Compound & Space group & Case & Theory & Ionization potential [eV] \\
\hline
BaMg$_2$Si$_2$O$_7$(11-2) surface & C2/c, monoclinic & Ba termination above BaO and 4 O, from the bulk band edges & DFT-r2SCAN & 6.33 \\
chalcopyrite AgGaSe2 & I-42d & (101) surface, ending in Ag over Se, from the bulk band edges & r²SCAN+rVV10 & 5.45 \\